Computed values

With PBEsol, we obtain for the band of the scissor of SiH2 bonded to two Si (one mode per cell) at the reacting site before the step Cl* + H* → HCl(g) (with one atom from each of two neighbouring top atoms that aren't dimerised (SiH-Cl and SiH-H); each site atom also has an outer H) on Si(001)-(2×1):H surface (termination intact outside the sites involved) (lateral cell size 2.4 nm²) (remark: not checked against measurements; rough, from few k-points) an IR intensity per cell summed over both in-plane directions of 4.4 km/mol.

Calculations on an O atom (in C9H24HfN3O3; bonded to 2 O) of the adsorbed product of the step O-Hf(NEtMe)3* + O3 → O-Hf(NEtMe)2(NMeCHMe-OOOH)* (earlier: Hf(NEtMe)4 binds at O-H and loses NEtMe as HNEtMe) on α-cristobalite SiO2(101) with 4.9 single silanols per nm² (coverage 0.61 per nm²) with r²SCAN+rVV10 (remark: the product may have lower forms) yield a shortest O–O bond length of 1.39 Å, a longest O-O bond distance of 1.50 Å and a vertical offset Δz from the highest non-H atom of the pre-adsorption surface of 2.6 Å.

With transition-state theory on optB88-vdW//r²SCAN+rVV10, we obtain for Mo(CO)6 adsorbed on a full inhibitor layer of 2,2,6,6-tetramethyl-3,5-heptanedione (enol) (bound by Hthd + NH2* → C11H19O2* + NH3; 1.7 per nm²) on amorphous Si3N4 with 4.3 NH2 and 4.3 NH per nm² (1.16 nm² cell, gas at 10 Pa) (remark: not checked against measurements; one patch of a glass that a learned potential made; the slab has a lower form; with estimated vibrations) a log10 of the equilibrium site occupancy (fraction of sites) by the intact molecule at 250 °C, neglecting reactions of -7.6.

With r²SCAN+rVV10, we obtain for a wurtzite ZnO(0001) surface, pre-fluorinated with 5.6 bridging F per nm², onto which 1.8 HF per nm² have been adsorbed (lateral cell area of 1.08 nm²) (remark: a rebuilt layer, which a real surface needn't reach; the polar slab has an unscreened field) an average Bader charge of added F bonded to 3 Zn, at least one of which lies more than 0.6 Å above it of -0.80 e and a d_avg(F–Zn) for introduced F bound to 3 Zn (the highest of them more than 0.6 Å above that F) of 2.099 Å.

Calculations on TiSi₂ (C54) (113) twin boundary (a shortest, c longest) with r²SCAN (remark: not checked against measurements) yield an E_GB of 1.369 J m-2 and an excess volume per unit area of 0.21 Å.

Calculations on an O atom (neighbours Ga at 1.87 Å (which has 4 O), Ga at 1.91 Å (6 O), In at 2.06 Å (6 O)) in amorphous In-Ga oxide (In:Ga = 1:1) (defect-free, quenched sample 3, 1 eV broadening, energy scale calibrated to ZnO's measured peak) with r²SCAN with half a core hole (remark: such values missed their lab check; a learned potential made the glass) yield an O K-edge XANES onset energy at σ = 0.25 Mb of 532.16 eV, an O K-edge XAS centroid (528–548 eV) of 539.43 eV, a location of the 1st of 3 maxima in the O K-edge absorption cross-section of 535.3 eV, an O K-edge XAS peak position (peak 2 of 3) of 539.2 eV and an energy of the 3rd of 3 peaks in the O K-edge XAS spectrum of 542.4 eV.

Calculations on the reaction SiH4(g) → SiH3* + H* (dissociative adsorption) at the two atoms of one dimer (bare Si and bare Si) on clean silicon (001) 2×1 surface with one phosphorus atom in the nearest like top-layer site not bonded to the site (2.36 nm² slab cell) with r²SCAN+rVV10 yield a d(Si–Si) at the TS (bond formed) of 2.83 Å, a transition-state interatomic distance of the H–Si bond made in the reaction of 1.60 Å, a TS bond length of the Si–H bond that is cleaved of 1.71 Å and a lower limit of the transition-state imaginary frequency of 178 cm-1.

Calculations on an O atom (bonded to 2 Ga and 2 Zn; 2.63 Å from the defect) at interstitial H (charge -1; as H on metal; nearest metals Ga at 1.6 Å, Zn at 2.0 Å, Zn at 2.8 Å, Zn at 2.9 Å and Zn at 3.1 Å) in amorphous oxide of Ga and Zn in the atomic ratio 1:5 with HSE06 on r²SCAN geometries (remark: such values missed their lab check; a learned potential made the glass; usually not the lowest form at this charge; includes a lasting rearrangement of the glass) yield a ¹⁷O C_Q of -2.89 MHz.

Calculations on an In atom (bonded to 5 O at 2.01 to 2.22 Å) in a-InGaZnO₄ at a low density of 5.53 g/cm³ (non-defective cell, melt-quench realization 4) with HSE06 on r²SCAN geometries (remark: such values missed their lab check, which had only other elements; a learned potential made the glass; the sign means little, as η is near 1) yield a ¹¹⁵In C_Q of -284 MHz.

Calculations on the gas-phase dissociative ionization e⁻ + AlH2Br → AlHBr + H⁺ + 2 e⁻ with r²SCAN-D4//ωB97X-D3(BJ) (remark: not checked against measurements) yield a thermodynamic energy threshold E_thr at 0 K of 16.95 eV.

With HSE06, we obtain for the vacancy-H pair (v_Ga–Hᵢ) in GaN (charge 0, spin 1, about Cs symmetry, nucleus: Ga with 4 N at 1.89 to 1.98 Å, 4.7 Å from the atom with the most spin) (remark: the isotropic part lacks core polarization) a smallest-magnitude principal value of the ⁶⁹Ga hyperfine tensor of -7.33 MHz, a ⁶⁹Ga A-tensor eigenvalue of intermediate magnitude of -9.67 MHz and a ⁶⁹Ga principal hyperfine coupling constant (largest in magnitude) of -9.92 MHz.

With PBEsol, we obtain for Cu in an interstitial position (Cuᵢ) in InAs (q = +1) (remark: the host's gap nearly or wholly closes in this functional) a radial force constant k_r between Cu and each of its 3 nearest As neighbours of 2.2 eV/Å² and a radial force constant k_r between Cu and each of its 3 nearest In neighbours of 1.7 eV/Å².

Calculations on polar orthorhombic (Pca21) Hf₀.₅Zr₀.₅O₂ with Ga on 6.25% of the cation sites and F on 3.12% of the anion sites (zero external stress, single Hf₁₅Zr₁₅Ga₂O₆₂F₂ SQS cell, concerted ferroelectric switching by O migration across the cation layers via Pbcm) with HSE06 on r²SCAN+rVV10 geometries (remark: not checked against measurements) yield a polarization reversal barrier of 165.7 meV per formula unit.

Calculations on Gd replacing Hf (GdHf) in tetragonal HfO₂ (#137) (Δμ_i = 0 for all elements, relative to the elemental phases) with rev-vdW-DF2 with HSE06 band edges (remark: the guest's 4f shell is frozen; not checked against measurements) yield a defect formation energy with E_F halfway between the VBM and CBM of 0.64 eV and a thermodynamically stable charge state at E_F = E_VBM + E_g/2 of -1 e.

With rev-vdW-DF2, we obtain for the reaction CoCp(CO)2* → Co(CO)2* + (Cp)* on Si-terminated CoSi2(111) (remark: this method missed its lab check; DFT didn't follow the whole path) an activation barrier relative to the adsorbed reactant of 0.69 eV and an E_TS relative to the gas-phase reactant of -0.64 eV.

With r²SCAN, we obtain for vanadium in an interstitial position in zinc-blende Si₀.₅Ge₀.₅ (#216) (ordered compound, not a random alloy, M_tot(q = +1) = 2 μB, M_tot(q = 0) = 1 μB, q = +1 in a local, not global, energy minimum) (remark: the spin is unsure; such energies were too low in their lab check) a vertical photoluminescence energy for electron capture at charge +1 of 0.15 eV, a vertical electron photoionization energy of the defect in charge state 0 of 0.32 eV, a classical (Franck-Condon) emission energy for radiative hole capture at charge 0 of 0.45 eV and a vertical excitation energy from the VBM to the defect level, initial charge state +1 of 0.62 eV.